1. tetragonal Y5NiAu4 in P4/mmm: SevenNet-l3i5 (machine-learned potential) V/N 22.9 A^3/atom
2. (11-20) trigonal PdNi2InSb surface in P3m1, slab thickness = 4.2 Å: r2SCAN surface energy 1.10 J m⁻²
3. hexagonal Pd2Sn3 in P63/mmc, substitutional In impurity at the Pd site, substituted fraction x = 1/12: r2SCAN average DOS within approximately ±0.4 eV of the Fermi level 0.365 states/eV per atom
4. trigonal Ca2PbI6 in P-31m, neutral I vacancy, supercell size: 27 atoms: DD-r2SCANH (remark: doubtful) calculated maximum bandgap in the neighbourhood of the Fermi energy 2.325 eV
5. trigonal HfVS4 in P-3m1: HSE06+D3(BJ) average DOS within approximately ±0.4 eV of the Fermi level 0.050 states/eV per atom, spin polarization ratio near the Fermi energy 59.90 %, largest atomic spin magnetic moment 1.170 μ_B
6. orthorhombic Ga2Al4AsSb5 in Pmm2: r2SCAN unit cell dimension a 4.300 Å, unit cell dimension b 12.94 Å, c-axis length 6.068 Å
7. NbV6Mo2, (001)-oriented film, about 9 Å thick, orientation given in the ordered crystal's axes, with chromium in place of the outermost vanadium: PBEsol mean nearest-neighbor separation 2.442 Å, z_max − z_min of the atomic positions 7.211 Å, first-neighbor distance from a substitutional site to the film's host atoms 2.327 Å
8. orthorhombic Ti5Cu in Cmmm: PBEsol average DOS within approximately ±0.2 eV of the Fermi level 1.485 states/eV per atom, VRH shear modulus G 32.11 GPa, Hill-averaged Young's modulus 88.56 GPa, VRH Poisson's ratio 0.379, speed of sound (longitudinal, polycrystalline) 5.545 km/s, aggregate shear-wave velocity VS 2.448 km/s
9. rhombohedral Ba2Pt6GaAs in R-3m, neutral interstitial Ba, supercell size: 30 atoms, reference: pure elements: HSE06 (remark: doubtful: it includes the strain energy of another functional's geometry) energy of formation 1.60 eV
10. PtSSe, substitutional Te impurity at the Se site (site 2 of 3) in a sheet, substituted fraction x = 1/9: r2SCAN unit cell dimension a 3.628 Å, unit cell dimension b 18.85 Å, z_max − z_min of the atomic positions 3.065 Å, average nearest-neighbor distance at the 3-coordinate dopant site 2.640 Å, relative change in area per atom 0.724 %
11. tetragonal Ag2CdI4 in I-42m: PBEsol hole eff. mass (directional harmonic avg.) 0.494 m_0
12. hexagonal Mn4ZnGaC2 in P-6m2, neutral Mn on the Ga site, supercell size: 32 atoms: HSE06 average DOS within approximately ±0.4 eV of the Fermi level 0.254 states/eV per atom, spin polarization ratio near the Fermi energy -6.57 %, total spin magnetic moment of the cell 48.09 μ_B, largest atomic spin magnetic moment 4.112 μ_B
13. monoclinic Sn3ReSe8 in Cm: r2SCAN+rVV10 (remark: doubtful: it includes the strain energy of another functional's geometry) formation energy from the elements -0.18 eV atom⁻¹
14. trigonal Bi3Sb3Se2Te7 in P3m1, substitutional Br impurity at the Te site (site 7 of 7), substituted fraction x = 1/21: optB88-vdW (remark: doubtful: it includes the strain energy of another functional's geometry) energy of substitution -0.81 eV
15. tetragonal SrMnP in P4/nmm: PBEsol average DOS within approximately ±0.4 eV of the Fermi level 0.690 states/eV per atom, spin polarization ratio near the Fermi energy -28.77 %, largest atomic spin magnetic moment 1.485 μ_B
16. L-Mg2NF: HSE06 strong optical absorption onset E_onset at 10 μm⁻¹ 4.903 eV, R(589 nm) 8.148 %, index of refraction at 589 nm 1.799, optical constant k at λ = 589 nm 0.000, index of refraction at 193 nm 2.094, optical constant k at λ = 193 nm 0.301